AgCuCo2 (P3m1) / GGA-PBE / in-plane ρλ product 7.758 10⁻¹⁶ Ω m² / ρ × λ parallel to the c axis 13.49 10⁻¹⁶ Ω m²
Sc5InYN7 (Cm), -1% biaxial strain in the (001) plane / PET-OMAD-S (machine-learned potential) / strain-induced change in total energy 3.122 meV atom⁻¹ / average of the two in-plane principal stresses (tension taken as positive) -4.288 GPa
Ni2CoSi6 (P-3m1) / GGA-PBEsol / lattice constant a 3.764 angstrom / lattice parameter c 9.330 angstrom / mass density 5.002 g/cm³ / mean nearest-neighbor separation 2.292 angstrom / shortest center-to-vertex distance in the Co coordination polyhedron 2.267 angstrom / longest Co bond length in the first coordination shell 2.298 angstrom
zinc-blende ZnS, +4.5% shear strain between [110] and [001] / GW (G₀W₀@LDA) / calculated bandgap energy 3.24 eV; vs lab value: unstrained ZnS (sphalerite, F-43m): band gap 3.6 eV (at Γ)
ordered Sr0.5Ca0.5CuO2 (P4/mmm) / MACE-MPA-0 (machine-learned potential) / arithmetic mean of the Voigt and Reuss shear moduli 63.49 GPa / modulus of elasticity (Hill average) 160.4 GPa / c11 250.2 GPa / c12 122.2 GPa / c13 36.42 GPa / c33 172.4 GPa
MnPdCoPt5 (Pmm2) / PET-OMat-S (machine-learned potential) (remark: without LO-TO splitting) / highest Γ-point phonon frequency 206 cm-1
ordered Hf0.5Zr0.25Ti0.25O2 (C222) / r²SCAN / minimum optical phonon frequency ω_min at the Γ point (imaginary modes negative) 99.01 cm-1
SnPbCSe (P3m1) / rev-vdW-DF2 / formation energy 0.53 eV per atom